PbSe₂Zn (R3m, No. 160) by rVV10 (remark: without LO-TO splitting) -> highest phonon wavenumber at q = 0 (without LO–TO splitting) 197 1/cm
CdSe₄Zn₃ (R3m, No. 160) by Stillinger-Weber (force field) (remark: without LO-TO splitting) -> highest phonon wavenumber at q = 0 (without LO–TO splitting) 329 1/cm
LaAuO3 (Ama2) by DFT-PBEsol (remark: without LO-TO splitting) -> highest phonon wavenumber at q = 0 (without LO–TO splitting) 644 1/cm
CdO₆PbTe (P312, No. 149), constrained to the CdSnTeO₆ lattice by DFT-PBEsol (remark: without LO-TO splitting) -> highest phonon wavenumber at q = 0 (without LO–TO splitting) 668 1/cm
C₂GeSi (P-4m2, No. 115) by DFT-PBEsol (remark: without LO-TO splitting) -> highest phonon wavenumber at q = 0 (without LO–TO splitting) 778 1/cm
CdCuGaS₃ (Cm, No. 8) by DFT-PBEsol (remark: without LO-TO splitting) -> highest phonon wavenumber at q = 0 (without LO–TO splitting) 365 1/cm
CdN₂Si (I-42d, No. 122), biaxial ε_∥ = +1.2%, (001) plane by DFT-HSE06 (remark: without LO-TO splitting) -> highest phonon wavenumber at q = 0 (without LO–TO splitting) 922 1/cm
Ca₃S₂Se (P-3m1, No. 164), biaxial ε_∥ = -2.4%, (10-10) plane by DFT-PBEsol (remark: without LO-TO splitting) -> highest phonon wavenumber at q = 0 (without LO–TO splitting) 315 1/cm